DFT results

Within DFT-PBEsol, a (0 1 0)-oriented surface of zinc tin arsenide Zn2SnAs3 in Cc (18.3 Å film) is found to have a calculated bandgap of 0.00 eV.